[r2SCAN] CoNi2Ga [P4/mmm, #123], -2% biaxial strain parallel to (001): electronic DOS in a window of about ±0.2 eV centered on the Fermi energy = 0.556 states/eV per atom, average Fermi velocity = 2.982 10⁵ m/s, spin polarisation in the vicinity of the Fermi level = -59.45 %, maximum spin magnetic moment on a single atom = 1.762 μB, E(ε) − E(0) = 5.885 meV/atom, mean biaxial stress (tension positive) = -4.542 GPa
[HSE06] BaAg2 [P6/mmm, #191]: electronic DOS in a window of about ±0.2 eV centered on the Fermi energy = 0.304 states/eV per atom, average Fermi velocity = 8.125 10⁵ m/s
[r2SCAN] Ru6CoAu [Pm-3, #200], at the lattice parameters of Ru6CoCu: electronic DOS in a window of about ±0.2 eV centered on the Fermi energy = 1.150 states/eV per atom, spin polarisation in the vicinity of the Fermi level = 8.85 %, maximum spin magnetic moment on a single atom = 1.798 μB
[rev-vdW-DF2] B3N2As [Fmm2, #42], at the lattice parameters of B3N2P: electronic DOS in a window of about ±0.2 eV centered on the Fermi energy = 0.132 states/eV per atom
[r2SCAN+rVV10] ScCrW4 [Cm, #8], under 6 GPa: electronic DOS in a window of about ±0.2 eV centered on the Fermi energy = 0.657 states/eV per atom
[rev-vdW-DF2] ZrW2S4Se2 [P-3m1, #164]: electronic DOS in a window of about ±0.2 eV centered on the Fermi energy = 0.297 states/eV per atom
[optB88-vdW] CuFeS2 [I-4, #82], uniaxial strain ε = +3% along [001]: electronic DOS in a window of about ±0.2 eV centered on the Fermi energy = 0.293 states/eV per atom, maximum spin magnetic moment on a single atom = 2.777 μB; vs expt.: unstrained CuFeS2 (chalcopyrite, I-42d): ordered moment 3.9 μB (for Fe)
[BEEF-vdW] TiTa2NiSi4 [Pmm2]: electronic DOS in a window of about ±0.2 eV centered on the Fermi energy = 0.655 states/eV per atom
[r2SCAN+rVV10] C15 TaCr2: electronic DOS in a window of about ±0.2 eV centered on the Fermi energy = 0.870 states/eV per atom
[WC] Ti5In4Ga [P4/mmm]: electronic DOS in a window of about ±0.2 eV centered on the Fermi energy = 0.853 states/eV per atom
[OFR2] WAu3 [Pmmn, #59], uniaxial strain ε = +0.75% along [010]: electronic DOS in a window of about ±0.2 eV centered on the Fermi energy = 1.071 states/eV per atom, E(ε) − E(0) = 0.300 meV/atom, uniaxial stress σ (positive in tension) = 0.857 GPa
[LDA] UPd5Al2 [I4/mmm]: electronic DOS in a window of about ±0.2 eV centered on the Fermi energy = 1.388 states/eV per atom, spin polarisation in the vicinity of the Fermi level = 82.73 %, maximum spin magnetic moment on a single atom = 1.820 μB